Compound	Symmetry	Method	Remark	net magnetization [μB per atom]	measured
ZnSi7As2	I-4m2	r2SCAN+rVV10	-	0.00	-
Ge3Te2Se	Pnma	r2SCAN+rVV10	-	0.00	-
L12 Mg3In	-	DFT (r2SCAN)	-	0.00	-
Ge2SbO6	P-31m	r2SCAN+rVV10	-	0.00	-
GeOF2	Pna21	hybrid DFT (HSE06)	-	0.00	-
Ac2ScAlO6	C2/m	DFT (r2SCAN)	-	0.00	-
TaCl3	P-62m	r2SCAN+rVV10	-	0.00	-
La2AlI3	P4/nmm	DFT (r2SCAN)	the magnetic order is undecided	0.11	-
TiOS	P213	r2SCAN+U	-	0.00	-
AgGa3	Pm-3m	r2SCAN+rVV10	-	0.00	-
Au4Ge3	I41/amd	DFT (r2SCAN)	-	0.00	-
NaSbSe2	Fd-3m	r2SCAN+rVV10	-	0.00	-
Cr3BN	Cmcm	DFT (r2SCAN)	-	0.00	-
C14 NdOs2	-	DFT (r2SCAN)	4f moments left out	0.00	saturation moment per atom 0.447 μB
Ra3SnO	Pm-3m	r2SCAN+rVV10	-	0.00	-
Sc2AsTe	R-3m	DFT (r2SCAN)	-	0.00	-
Th4N4S3	Amm2	DFT (r2SCAN)	-	0.00	-
Eu2Cu3Ag6In8	R-3m	DFT (r2SCAN)	the magnetic order is undecided	0.00	-
BaMgMo3O8	P63mc	DFT (r2SCAN)	-	0.00	-
antiperovskite Ti3InN	-	r2SCAN+rVV10	-	0.00	-
Sr3LaO4	Pm-3m	DFT (PBEsol)	-	0.00	-
monoclinic SrNb2O6	-	r2SCANh	-	0.00	-
AgThNTe	P4/nmm	DFT (r2SCAN)	-	0.00	-
Mg6Ga2N	P4/mmm	DFT (r2SCAN)	-	0.00	-
Cu2TaNb3O11	P-1	r2SCAN+U	-	0.00	-
Ni3Be2Zn	P4/mmm	DFT (r2SCAN)	-	0.00	-
Fe5AlB2	I4/mcm	DFT (r2SCAN)	-	1.43	-
MgCd2As2	P-3m1	r2SCAN+rVV10	-	0.00	-
Pt16Sn16S15	R3	DFT (r2SCAN)	-	0.00	-
Cu3BS4	I-42m	DFT (r2SCAN)	-	0.00	-
Al3CrO6	R3	DFT (r2SCAN)	-	0.00	-
LiCdBSe3	Cc	r2SCAN+rVV10	-	0.00	-